Computed values

Sc3Au3ZnSn2 (space group Amm2) by DFT (PBEsol) (remark: doubtful: the cell and its end members may not have kept one structure) → energy of mixing from ScAuSn and ScAuZn in the P-62m structure -40.06 meV/atom